NbTa4PtAl2 (space group Pm) by rVV10 => energy of formation -0.30 eV/atom
orthorhombic Sc₂Zn₅Hg (space group Amm2, orthorhombic) by r2SCAN => energy of formation -0.31 eV/atom
triclinic MgAs₄O₈ (space group P1̄, triclinic) by r2SCAN+D3(BJ) => energy of formation -1.41 eV/atom
monoclinic Ca₃MgZn₂N₂Sb₂ (space group Pm, monoclinic) by HSE06 (remark: doubtful: it includes the strain energy of another functional's geometry) => energy of formation -0.67 eV/atom
PbLi4P2 (space group Cmmm) by LDA (remark: doubtful: it includes the strain energy of another functional's geometry) => energy of formation -0.29 eV/atom
trigonal Sn₅Ge₆C (space group P3m1, trigonal) by LDA (remark: doubtful: it includes the strain energy of another functional's geometry) => energy of formation 0.38 eV/atom
monoclinic Cu₂GaAlS₂Se₂ (space group C2, monoclinic) by SCAN (remark: doubtful: it includes the strain energy of another functional's geometry) => energy of formation -0.72 eV/atom
Mn3FeNi4 (space group P4/mmm) by HSE06 (remark: doubtful: it includes the strain energy of another functional's geometry) => energy of formation -0.24 eV/atom
trigonal Cs₂NaAlI₆ (space group P3̄m1, trigonal) by PBEsol => energy of formation -1.32 eV/atom
rhombohedral BaSrTl₂I₆ (space group R3, rhombohedral) by PBEsol => energy of formation -1.44 eV/atom
InGa2B2Sb5 (space group R3m) by PBEsol => energy of formation 0.29 eV/atom
tetragonal PbHg₄S₅ (space group I4̄m2, tetragonal) by r2SCAN => energy of formation -0.23 eV/atom